According to DFT-HSE06, tetragonal InAlSb2 (P-4m2, no. 115) has a lowest optical-branch frequency at the BZ center (negative for an imaginary mode) of 41.24 cm-1.
According to DFT-r2SCAN, rhombohedral MgSc2SiO6 (R-3, no. 148) has a lowest optical-branch frequency at the BZ center (negative for an imaginary mode) of 215.5 cm-1, an isotropic average of the lattice thermal conductivity tensor at room temperature of 10.38 W/(m·K), a κL (⊥ c, 300 K) of 10.98 W/(m·K), a lattice contribution to the c-axis thermal conductivity at room temperature of 9.161 W/(m·K) and an isotopically pure lattice thermal conductivity κ_pure at room temperature, averaged over x, y and z of 10.41 W/(m·K).
At the DFT-r2SCAN level, antiperovskite Ni3ZnC (+1.6% equibiaxial strain in (001)) shows a lowest optical-branch frequency at the BZ center (negative for an imaginary mode) of 138.8 cm-1.
According to PET-OMat-S+D3(BJ) (machine-learned potential), chalcostibite copper antimony disulfide (-2.4% equibiaxial strain in (001), other strain components zero) has a lowest optical-branch frequency at the BZ center (negative for an imaginary mode) of 22.01 cm-1.
At the DFT-PBEsol level, Zn3Hg3Se2S4 (Cm) shows a lowest optical-branch frequency at the BZ center (negative for an imaginary mode) of 24.26 cm-1.
At the DFT-r2SCAN level, rhombohedral magnesium metastannate (R3c, no. 161) shows a lowest optical-branch frequency at the BZ center (negative for an imaginary mode) of 194.8 cm-1, an isotropic average of the lattice thermal conductivity tensor at room temperature of 17.73 W/(m·K), a κL (⊥ c, 300 K) of 16.45 W/(m·K), a lattice contribution to the c-axis thermal conductivity at room temperature of 20.30 W/(m·K) and an isotopically pure lattice thermal conductivity κ_pure at room temperature, averaged over x, y and z of 18.20 W/(m·K). In the lab, MgSnO3 (phase not stated) shows a thermal conductivity of 0.0808 W/(cm K) (321.7 K, bulk density 5.18 g/cm3, water absorption 0.26%) and a thermal conductivity of 0.0761 W/(cm K) (317.3 K, bulk density 5.18 g/cm3, water absorption 0.26%).
At the vdW-DF level, Mn2N (P63/mmc) shows a lowest optical-branch frequency at the BZ center (negative for an imaginary mode) of 147.0 cm-1.
According to PET-OMat-S (machine-learned potential), trigonal PtSi4C4Sn (P3m1, no. 156) (+1.5% equibiaxial strain in (11-20), other strain components zero) has a lowest optical-branch frequency at the BZ center (negative for an imaginary mode) of 53.56 cm-1.
At the DFT-r2SCAN level, tetragonal NbAu (P4/nmm, no. 129) shows a lowest optical-branch frequency at the BZ center (negative for an imaginary mode) of 49.45 cm-1.
According to DFT-r2SCAN, orthorhombic GeSi2 (Imma, no. 74) (at 6 GPa) has a lowest optical-branch frequency at the BZ center (negative for an imaginary mode) of 99.62 cm-1, an isotropic average of the lattice thermal conductivity tensor at room temperature of 57.83 W/(m·K) and an isotopically pure lattice thermal conductivity κ_pure at room temperature, averaged over x, y and z of 65.13 W/(m·K).
According to DFT-PBEsol, AgCdSn (I4mm) has a lowest optical-branch frequency at the BZ center (negative for an imaginary mode) of 40.07 cm-1.
At the DFT-r2SCAN level, tetragonal TiPtAg (I4mm, no. 107) (in the unit cell of TiNiAg) shows a lowest optical-branch frequency at the BZ center (negative for an imaginary mode) of 163.1 cm-1.